Simulation summary

Calculations on Ir substituting for Pt (12-fold site) in Pt5InGe [P4/mmm] (1 in 20) with SOGGA (remark: doubtful: it includes the strain energy of another functional's geometry) yield a ΔE_sub of 1.19 eV. Calculations on In_Mg in Mg₂Cd₃HgTe₆ [#115] (1 out of 8) with PET-OMAD-S (machine-learned potential) yield a ΔE_sub of 1.22 eV. With DFT-HSE06, we obtain for Sb_P (site 3 of 3) in Ga₃Al₂P₅ [#5] (1 out of 15) a ΔE_sub of 1.08 eV. With DFT (LDA), we obtain for Au_Hg in Ba₂Hg [#139] (1 out of 9) (remark: doubtful: it includes the strain energy of another functional's geometry) a ΔE_sub of -0.08 eV. With LAK, we obtain for Nb_W in MoWO₆ [#99] (1 out of 4) (remark: doubtful: it includes the strain energy of another functional's geometry) a ΔE_sub of -0.15 eV. With DFT-r2SCAN, we obtain for Sb_Se in lead diselenide [#140] (1 out of 16) a ΔE_sub of 0.99 eV. With DFT-PBEsol, we obtain for Mg_Nb (12-fold site) in Nb₃B₂ [#127] (1 out of 18) a ΔE_sub of 1.53 eV. With DFT-r2SCAN, we obtain for Ge_Cu (site 2 of 2) in BaCu₃O₄ [#65] (1 out of 12) a ΔE_sub of -0.14 eV. With DFT-HSE06, we obtain for Na_Ge in kesterite copper zinc germanium sulfide [#82] (1 out of 4) (remark: doubtful: it includes the strain energy of another functional's geometry) a ΔE_sub of 2.69 eV. Calculations on In_Ag in Ru₂NiAg [#65] (1 out of 9) with DFT-r2SCAN yield a ΔE_sub of -0.81 eV. Calculations on Zr_La (4-fold site) in La₅Ru₂Sn [#69] (1 out of 20) with PET-OMAD-S (machine-learned potential) yield a ΔE_sub of 0.46 eV. Calculations on Sr_Na in NaH₃PNO₃ [#173] (1 out of 6) with LAK (remark: doubtful: it includes the strain energy of another functional's geometry) yield a ΔE_sub of 1.15 eV. Calculations on a B atom occupying a Cu lattice site in Cu3AsS4 [P-43m] (1/12 substitution) with DFT-r2SCAN yield a ΔE_sub of 0.15 eV. Calculations on Sb_Te (site 1 of 5) in Cd₄Zn₂STe₅ [#8] (1 out of 15) with PET-OMAD-S+D3(BJ) (machine-learned potential) yield a ΔE_sub of 1.39 eV. With DFT-HSE06, we obtain for Sn_Nb in TiNbGe [#139] (1 out of 10) a ΔE_sub of 1.73 eV. Calculations on Ag_Rh (site 2 of 3) in La₂ScRh₄Si₃ [#21] (1 out of 12) with DFT-HSE06 (remark: doubtful: it includes the strain energy of another functional's geometry) yield a ΔE_sub of 2.73 eV.